r2SCAN+rVV10 predicts that BrCl2Fe in C2/m has a magnetic moment per atom of 0.00 Bohr magnetons per atom.